[r2SCAN-L] Ru3IrNiAl5 [P4mm], Cu substituting for Ni, 1 in 4: N(E) within ~0.4 eV of EF = 0.464 states/eV per atom
[DFT (r2SCAN)] Nb₂RuTe₄, slab cut parallel to the (110) plane, ≈11-Å-thick layer with the outermost Te substituted by S, indices in the ordered crystal's lattice basis: electron work function = 4.8 eV